Simulation summary

Task: estimate the r²SCAN on HSE06 geometries result for F on O's site next to Hf on La's site in hexagonal La2O3 in P-3m1 (charge -1, spin 1/2, on the O site with 6 La at a mean 2.73 Å, about C1 symmetry, nucleus: La with 7 O at 2.30 to 2.90 Å, 3.7 Å from the atom with the most spin) (remark: the cell is far too small for this state; the isotropic part lacks core polarization).
Answer: isotropic hyperfine constant a_iso of ¹³⁹La 18.3 MHz and lanthanum-139 axial hyperfine parameter b (with A∥ = a + 2b) 6.52 MHz